{"formula": "InLa3O6", "sg": "#36", "xc": "r2SCAN", "bulk modulus B [GPa]": 119}
{"formula": "RhCoMnSb", "sg": "#216", "xc": "r2SCAN", "bulk modulus B [GPa]": 173}
{"formula": "ThHfSi2O8", "sg": "C2/c", "xc": "r2SCAN", "bulk modulus B [GPa]": 202}
{"formula": "K2Si2O5", "sg": "#56", "xc": "r2SCAN", "bulk modulus B [GPa]": 41}
{"formula": "Rh2Se3", "sg": "R-3", "xc": "r2SCAN+rVV10", "bulk modulus B [GPa]": 75}
{"formula": "Sc6UO12", "sg": "R-3", "xc": "r2SCAN", "bulk modulus B [GPa]": 169}
{"formula": "Nb4O9(O2)", "sg": "P1", "xc": "r2SCAN", "bulk modulus B [GPa]": 129}
{"formula": "CdSiP2", "sg": "#92", "xc": "r2SCAN+rVV10", "bulk modulus B [GPa]": 75, "observed": "CdSiP2 (chalcopyrite, I-42d): bulk modulus 97 GPa"}
{"formula": "GeMoO5", "sg": "#85", "xc": "r2SCAN+U", "bulk modulus B [GPa]": 42}
{"formula": "LuGeO3", "sg": "#92", "xc": "r2SCAN", "bulk modulus B [GPa]": 150}
{"formula": "RbZr2O2N", "sg": "P63/mmc", "xc": "r2SCAN", "bulk modulus B [GPa]": 143}
{"formula": "PtAg2", "sg": "Immm", "xc": "r2SCAN+rVV10", "bulk modulus B [GPa]": 159}
{"formula": "Ta4W3C6", "sg": "R3", "xc": "r2SCAN", "bulk modulus B [GPa]": 342}
{"formula": "IrRu3Te8", "sg": "#62", "xc": "r2SCAN", "bulk modulus B [GPa]": 108}
{"formula": "HfPd2Pt6", "sg": "P-31m", "xc": "r2SCAN", "bulk modulus B [GPa]": 240}
{"formula": "Y6Zr3N8F2", "sg": "R-3m", "xc": "r2SCAN+rVV10", "bulk modulus B [GPa]": 144}